Within TASK, monoclinic Au₂N₂C₂SO (space group Pm) is found to have a mh* (harmonic average over directions) of 1.012 m₀.
triclinic CuBiW₂O₈ (space group P1) (at a pressure of 5 GPa) was studied in DFT (PBEsol) (remark: doubtful), where its mh* (harmonic average over directions) equals 3.069 m₀.
Within HSE06 hybrid DFT, hexagonal SrNiCuSi (space group P6₃mc) (uniaxial [11-20] strain of +1.6%) is found to have a calculated bandgap energy of 0.00 eV.
Within rev-vdW-DF2, Nb4Se3S5 (space group Cm) (Cm order with 50% unlike pairs) (remark: doubtful: it includes the strain energy of another functional's geometry) is found to have an enthalpy of formation of -1.05 eV atom⁻¹.